DFT results

h-boron nitride (space group P6_3/mmc, No. 194), C_B-v_B pair, at the measured lattice, charge -1, spin 1/2, about Cs symmetry, nucleus: B with 3 N at 1.39 to 1.47 Å, 1.39 Å from the atom with the most spin by r²SCAN on HSE06 geometries -> nuclear quadrupole coupling constant of ¹¹B 3.67 MHz, spin-up minus spin-down electron count in the atom's Voronoi cell -0.005 electrons